Q: What does PBE+D3(BJ) give for W3MoSe6Te2 in Pm, No. 6 (-1.6% biaxial strain parallel to (001)) (remark: doubtful)?
A: The hole mass (harmonic mean over directions) is 1.244 m_e.

Q: What does HSE06 hybrid DFT give for Na6GeWO8 in P2?
A: The calculated band gap is 4.6 eV.

Q: What does r2SCAN meta-GGA give for NaLaHf2O6 in Cmmm?
A: The volume is 13 Å³ per atom.

Task: estimate the PET-OMat-S (machine-learned potential) result for ZnB2CGe in Pmn2_1, No. 31.
Answer: shear modulus (Hill average) 52.50 GPa and Young's modulus (Hill average) 133.3 GPa